| formula | case | method | remark | result |
|---|---|---|---|---|
| amorphous oxide with a metal composition of In:Ga:Zn = 3:1:1 | O atom (bonded to 4 In; 3.87 Å from the defect) at an O vacancy (charge 0; the missing O was bonded to 2 In, 1 Ga and 1 Zn; nearest metals In at 1.4 Å, Ga at 1.7 Å, Zn at 2.5 Å, In at 2.5 Å and In at 3.7 Å) | LAK on r2SCAN geometries | such values missed their lab check; a learned potential made the glass | ¹⁷O quadrupolar coupling constant C_Q 1.73 MHz |
| clean Ru(0001) surface | reaction [C2H2N3]H* + Ru(EtCp)2 → [C2H2N3]Ru(EtCp)* + EtCpH (Ru(EtCp)2 = bis(ethylcyclopentadienyl)ruthenium) at a full inhibitor layer of 1,2,4-triazole (bound by triazole → C2H3N3*; 3.8 per nm²), less one molecule per cell,, slab cell with a surface area of 1.57 nm² | rev-vdW-DF2//r2SCAN+rVV10 | not checked against measurements; the separated products may be too high | reaction energy between isolated reactants and isolated products 0.46 eV |
| α-Al<sub>2</sub>O<sub>3</sub> | pair made of a C dopant on an O site and a Zr dopant on an Al site (C<sub>O</sub>–Zr<sub>Al</sub>), C1-symmetric defect with net charge -1 | r²SCAN | - | average C–Al bond length over 2 bonds to the defect C 1.872 Å; total magnetic moment (spin contribution) 0 μ_B |
| the gas-phase oxidative addition Rh(Me-amd)(CO)2 + HCl → RhH(Me-amd)Cl(CO)2 | Me-amd: N,N'-dimethylacetamidinate | transition-state theory with Eckart tunneling on PW6B95-D3(BJ)//ωB97X-D3(BJ) | the same calculation in ωB97M-V missed its lab check on rates; may be far slower at low pressure | common logarithm of the high-pressure limiting rate coefficient in cm³ molecule⁻¹ s⁻¹ at 100 °C -24.0; common logarithm of the high-pressure limiting rate coefficient in cm³ molecule⁻¹ s⁻¹ at 200 °C -21.8; common logarithm of the high-pressure limiting rate coefficient in cm³ molecule⁻¹ s⁻¹ at 300 °C -20.4; common logarithm of the high-pressure limiting rate coefficient in cm³ molecule⁻¹ s⁻¹ at 400 °C -19.3 |
| amorphous oxide with a metal composition of In:Ga:Zn = 1:1:4 | O atom (bonded to 1 In and 3 Zn; 3.06 Å from the defect) at an O vacancy (charge 0; the missing O was bonded to 4 Zn; nearest metals Zn at 1.5 Å, Zn at 1.8 Å, Zn at 1.9 Å, Zn at 2.8 Å and Zn at 3.3 Å) | HSE06 on r2SCAN geometries | such values missed their lab check; a learned potential made the glass | ¹⁷O quadrupolar coupling constant C_Q -2.26 MHz |
| substrate-free Hf<sub>0.5</sub>Zr<sub>0.5</sub>O<sub>2</sub> film with a thickness of 8 cation layers, cut parallel to the (111) plane of the polar Pca21 crystal | polar axis c, Hf and Zr in alternate planes, in-plane lattice relaxed, with areas as cut, bare | one-shot HSE06 on r2SCAN+rVV10 orbitals and geometries | not checked against measurements; the k-mesh can miss a band edge | bulk-referenced electron affinity (positive polarization face) 0.61 eV; bulk-based EA of the negatively polarized surface 3.90 eV |
| bare WC(0001), ending in W | HfCl4 adsorbed, 0.88 nm² surface unit cell, gas-phase pressure of 10 Pa | transition-state theory on optB88-vdW//r2SCAN+rVV10 | not checked against measurements; a lower, reacted state exists; the adsorbed molecule has a nearly broken bond | log10 of the equilibrium fractional coverage by the intact molecule at 250 °C, ignoring reactions 0.0 |
| gas-phase reaction e + CHI<sub>2</sub> → CI<sub>2</sub> + H⁺ + 2e | - | r2SCAN-D4//ωB97X-D3(BJ) | not checked against measurements | thermochemical reaction threshold ΔE(0 K) 17.50 eV |
| adsorbate cyclo[CH(SiCl<sub>2</sub>)CHCHCHCH] on a NiSi(111) slab with Ni and Si both in the terminating layer | - | rev-vdW-DF2 | - | shortest Si–Ni bond length between adsorbate and surface 2.20 Å; d<sub>min</sub>(Si_ads-Si_surf) 2.89 Å; shortest Cl–Si bond length between adsorbate and surface 2.29 Å; shortest C–Ni bond length between adsorbate and surface 2.11 Å; shortest C–Si bond length between adsorbate and surface 1.90 Å; maximum Cl–Si bond distance in the adsorbate 2.45 Å |
| SiO<sub>2</sub> (amorphous, 4.1 surface OH per nm²) | surface O atom (bonded to H and Si, and to Si of the adsorbate; donating an H bond to O; 0.1 Å below the adsorbate-free surface's top heavy atom) beside intact adsorbed SiCl2, 0.69 nm⁻² coverage | HSE06 ΔSCF on r2SCAN+rVV10 geometries | its lab check passed, but had no case like this; one small patch, and a learned potential made the glass; the surface is metastable, as it has a lower form; at best metastable, as a reacted form is lower | O 1s core ionization energy (relative to the vacuum level of the surface with no adsorbate, calibrated using one experimental peak) 539.11 eV; ΔBE(O 1s) vs. the substrate peak 0.94 eV |
| As_Te in free-standing monolayer 2H-MoTe<sub>2</sub> | - | r2SCAN+rVV10 | such values missed their lab check | transition level ε(+1/0) measured from the VBM -0.25 eV; transition level ε(+1/0) measured down from the CBM 1.42 eV; ε(+1/0) − E<sub>vac</sub> -5.32 eV; transition level ε(0/-1) measured from the VBM 0.34 eV; transition level ε(0/-1) measured down from the CBM 0.83 eV; ε(0/-1) − E<sub>vac</sub> -4.74 eV |
| wurtzite AlN doped with 16.7% Y on the cation sites | (0001) layer biaxially strained by +3%, one quasi-random Al<sub>40</sub>Y<sub>8</sub>N<sub>48</sub> structure, one polar domain | r2SCAN+rVV10 | - | clamped-ion piezoelectric constant e33 -0.32 C m⁻²; e33^int 2.65 C m⁻²; elastic stiffness coefficient C33, clamped-ion contribution 369 GPa |
| dipolar dissociation (DD) channel e⁻ + In(NCO)<sub>3</sub> → [NCO]⁻ + [In(NCO)<sub>2</sub>]⁺ + e⁻ (gas phase) | - | r2SCAN-D4//ωB97X-D3(BJ) | not checked against measurements | thermochemical reaction threshold ΔE(0 K) 8.18 eV |
| the gas-phase dissociative electron attachment e⁻ + Hmmp → CH3OCH2C(CH3)OH + CH3⁻ | parent molecule: 1-methoxy-2-methyl-2-propanol | PBE0-D3(BJ)//ωB97X-D3(BJ) | not checked against measurements | thermochemical reaction threshold ΔE(0 K) 3.50 eV |
| gas-phase dissociation MoCl(NMe2)⁺ → MoCl + NMe2⁺ | - | ωB97M-V//ωB97X-D3(BJ) | not checked against measurements; unsure, as CCSD(T) disagrees; a ground state's spin is unsure; the ion is taken intact, though it has a lower isomer | fragmentation energy at 0 K 4.84 eV |
| aqueous [GaBr(H2O)5]²⁺ | octahedral, singlet | B3LYP-D4/C-PCM with 12 explicit outer waters | - | average bond distance r(Ga–Br) 2.459 Å; mean Ga–O(aqua) distance 2.022 Å; n<sub>HB</sub> donated to outer-shell waters 9; number of H-bonds accepted by the solute from the outer waters 1 |
| V_O in a-In-Zn-O (In:Zn = 1:3) | sample #5 (153 atoms), Fermi level at the CBM, relative to ½O<sub>2</sub> | HSE06 (relaxed in HSE06) | a learned potential made the glass; not checked against measurements | formation energy of the most stable site plus percolation barrier for migration, charge +2 3.32 eV |
| gas-phase dissociative electron attachment e⁻ + TiCl3(acac) → TiCl3⁻ + acac | acac: acetylacetonato | r2SCAN-D4//ωB97X-D3(BJ) | not checked against measurements | thermochemical reaction threshold ΔE(0 K) 2.24 eV |
| polar orthorhombic ZrO<sub>2</sub> (space group 29) with cation-site Y at 6.25% and compensating O vacancies on 1.56% of the O sublattice | 0 GPa, one Zr<sub>30</sub>Y<sub>2</sub>O<sub>63</sub> quasirandom supercell, spatially uniform +P to −P switching, tetragonal pathway | r2SCAN+rVV10 | - | spontaneous polarisation along c, taken as half the switched charge 48.0 μC cm⁻²; average anion displacement during polarization switching, measured against the cations 0.528 Å; average dynamical charge per anion along the switching path -1.97 e |
| the reaction cyclo[C(CHC)CHCHCHCH]* + O* → cyclo[C(CHC)CCHCHCH]* + OH* on Ir(111) | - | rev-vdW-DF2 | the barrier may be too low, as DFT didn't follow the whole path | r(C···H) of the scissile bond in the transition structure 1.49 Å; H-O bond length in the transition state (forming bond) 1.15 Å; imaginary frequency of the transition state (magnitude, rigid slab) 871 cm⁻¹; total net Bader charge of the adsorbed species in the TS geometry -1.09 e; ZPE correction to the forward barrier -0.14 eV |
| Cl-doped Σ5 (001) twist grain boundary of fcc Cu | sitting substitutionally on Cu positions, solute excess counted as 1.56 solute atoms per nm² | r2SCAN + Landauer transport | this method missed its lab check on pure metals' clean boundaries; may not be converged | impurity-induced excess boundary resistance (resistance × area) 0.167 fΩ m²; specific resistance (resistance × area) 0.325 fΩ m²; average reflection probability R 26.5 %; Landauer conductance per unit cross-sectional area 0.8140 ×10¹⁵ S/m² |
| clean W(110) surface | reaction Al(iBu)3 → Al(iBu)2* + iBu* (Al(iBu)3 = triisobutylaluminium), slab cell with a surface area of 1.48 nm² | optB88-vdW//r2SCAN+rVV10 | r2SCAN+rVV10 missed its lab check on barriers | activation energy E<sub>a</sub> referenced to the adsorbed state -0.02 eV; transition-state energy relative to the separated reactants -2.56 eV |
| H_ad–Nb_W complex, free-standing 2H-phase WS<sub>2</sub> single layer | - | r2SCAN+rVV10 | the same atoms are lower as another defect; a lower bound, as the guest's own compounds aren't counted; not checked against measurements | W-rich neutral formation energy relative to bcc Nb for Nb and gas-phase H<sub>2</sub> for H -0.38 eV; S-rich neutral formation energy relative to bcc Nb for Nb and gas-phase H<sub>2</sub> for H -2.93 eV |
| one ruthenium atom on an unsupported 1T-phase TiS<sub>2</sub> monolayer with one sulfur vacancy on the upper side | - | rev-vdW-DF2 on r2SCAN+rVV10 geometries | the same calculation in r2SCAN+rVV10 missed its lab check; a lower state that displaces an atom of the sheet isn't counted | E<sub>ads</sub> at the most favorable site, referenced to the isolated atom, positive for binding 5.58 eV; ΔE at the most stable site, relative to an adatom on the defect-free sheet -0.16 eV |